Calculated properties

formula; symmetry; case; functional; remark; result
ordered Ba0.5Sr0.5Mg2Ag3; P6/mmm; +4.5% (10-10) biaxial strain; DFT-r2SCAN; doubtful; ΔE vs. the undeformed cell 25.42 meV per atom
Hf4PtCu; P4/mmm; -; DFT-HSE06; -; bulk modulus B 135 GPa
strontium metavanadate; C2/m; -; DFT-PBEsol; -; formation energy per atom -2.7 eV per atom
WMo5N3; P3m1; -; DFT-PBEsol; without LO-TO splitting; maximum zone-center phonon frequency (no LO-TO splitting) 638 cm-1
InGaPSb; Cc; -; PET-OMat-S (machine-learned potential); -; cell volume per atom 28 A^3/atom
gallium bismuth sulfide GaBiS2; P2/c; -; DFT-r2SCAN; -; density of states N(E) averaged over approximately E_F ± 0.2 eV 0.113 states/eV per atom
silver zinc titanium sulfide Ag2ZnTiS4; I-4; -; r2SCAN+SOC; -; formation energy per atom -0.8 eV per atom
NiWO4; P2/c; -1% biaxial strain in the (001) plane; DFT-PBEsol; not the ground state; lowest ω_opt(Γ) (< 0 if imaginary) 98.80 cm-1
ordered RhCo2Al0.5Ga2.5; I4/mmm; -; DFT-PBEsol; -; lowest ω_opt(Γ) (< 0 if imaginary) 109.1 cm-1
B4Se4ClF3; Amm2; -; DFT (LDA); -; "hole conductivity effective mass (directional harmonic mean) 0.683 m_0; enthalpy of mixing ΔH_mix from the Amm2 end members BSeF and BSeCl 5.606 meV per atom"
Ti4ZnC2P; P-6m2; -; MACE-MPA-0 (machine-learned potential); -; "C44 97.36 GPa; ν_VRH 0.270; aggregate compressional wave velocity V_P 7.555 km s⁻¹; polycrystalline transverse sound velocity 4.243 km s⁻¹; Debye temperature Θ_D from the average sound velocity 596.2 K"
InHCl; I4/mmm; at a pressure of 6 GPa; DFT (LDA); without LO-TO splitting; maximum zone-center phonon frequency (no LO-TO splitting) 3911 cm-1